First-principles data

With PBE+D3(BJ), we obtain for the monoclinic GaAl₃As₃Sb(010) surface (Cm) (film 8.1 angstroms in thickness) an ionization potential of 5.1 eV.
Calculations on a neutral copper-site vacancy (VCu) in orthorhombic NiCu₂ (Immm) (27-site supercell, μ_Cu at the Cu-rich limit) with LDA (remark: doubtful: it includes the strain energy of another functional's geometry) yield a formation energy of 1.8 eV.
Calculations on the (11-20) surface of wurtzite ZnS (P63mc) (3.8 Å film) with PBEsol yield a surface energy of 0.4 J/m².
Calculations on orthorhombic CaMgSnPBr₃ (Pmmm) with SCAN yield a computed band gap of 0.0 eV.
Calculations on the w-aluminum nitride(10-10) surface (film 16.3 angstroms in thickness) with PBE yield a surface energy of 2.1 J/m².
With PBE, we obtain for the B4 magnesium oxide(10-10) surface (film 5.7 angstroms in thickness) a surface energy of 1.2 J/m². In the lab, MgO (Fm-3m) shows a mean surface energy of 1.2 J/m² (approximate experimental value).
Calculations on rhombohedral CsSnBr₃ (cesium tin bromide) (R-3m) with r2SCAN yield a volume of 40 Å³ per atom.
Calculations on a substitutional aluminum atom (AlGe) (site 1 of 2) in R8 germanium (R-3) (on 1 of 32 sublattice sites) with PBEsol yield a substitution energy of 0.2 eV.
Calculations on L10 NiPt (P4/mmm) with MEAM (force field) yield a volume of 13 Å³ per atom.
Calculations on the orthorhombic Mo₂GeSi₃(010) surface (Amm2) (film 4.6 angstroms in thickness) with PW91 yield a density of states within about 0.2 eV of the Fermi level of 0.644 states/eV per atom.
With PBEsol, we obtain for a thallium atom occupying a tin lattice site (TlSn) (site 2 of 5) in rhombohedral Sn₅Ge₂Si₃ (R3m) (20% Tl-doped) a lattice constant a of 3.879 Å, a lattice constant c of 61.55 Å, a mean distance from the doped site to its 4 nearest neighbours of 3.008 Å and a change in volume per atom of -2.629 %.
Calculations on a neutral argon interstitial (Arᵢ) in cubic Al₄N₃P (P-43m) (64-atom simulation cell) with r2SCAN yield a largest shift of a host atom of 2.752 Å.
Calculations on the monoclinic HfZr₂Ti₃N₆(100) surface (C2/m) (film 14.0 angstroms in thickness) with PET-OMAD-S (machine-learned potential) yield a surface energy of 2.7 J/m².
Calculations on NiRhCuAl (Pmm2) with MACE-MPA-0 (machine-learned potential) yield a volume of 13 Å³ per atom.
Calculations on TiSiO4 (C2) with HSE06 yield a computed band gap of 5.5 eV.
Calculations on the (001) surface of rutile GeO2 (P42/mnm) (5.8 Å film) with PBEsol yield an electron affinity of 5.9 eV.
Calculations on the alpha-sodium disulfide(10-10) surface (film 4.4 angstroms in thickness) with PBE yield an electron affinity of 2.4 eV.
With PBEsol, we obtain for the orthorhombic NbW₄(010) surface (Fmmm) (film 9.0 angstroms in thickness) a work function of 4.8 eV.
With PET-OMat-S (machine-learned potential), we obtain for rhombohedral RuPdSi₄ (R-3m) an elastic constant C44 of 20.52 GPa, a Poisson's ratio (Hill average) of 0.443, a longitudinal speed of sound in a polycrystal of 5.478 km/s, a transverse speed of sound in a polycrystal of 1.754 km/s and an elastic Debye temperature of 237.7 K.
With LDA, we obtain for P substituting for Se (site 2 of 2) in Cd2SSe (R3m) (12.5% P) (remark: doubtful: the moment doesn't fit the electron count, so bands are partly filled on this k-mesh) a net spin moment of the cell of 0.556 μB and a largest spin moment on one atom of 0.131 μB.
With PBE+D3(BJ), we obtain for a neutral W vacancy (site 2 of 2) in NbW2MoS8 (Pmm2) (24-atom cell) a density of states within about 0.4 eV of the Fermi level of 0.588 states/eV per atom.
Calculations on the (110) surface of YScInN3 (I4mm) (9.4 Å film) with PET-OMAD-S (machine-learned potential) yield a surface energy of 0.9 J/m².
Calculations on a two-dimensional (2D) nanosheet of monoclinic V₂MoO₈ (Cm) (1L) with rVV10 yield a mean distance to the nearest neighbour of 1.730 Å, a height between the outermost atoms of 4.311 Å, a lattice constant a of 3.636 Å and a lattice constant b of 18.78 Å.
With PBEsol, we obtain for rhombohedral CoAlO₃ (R-3) a volume of 9 Å³ per atom.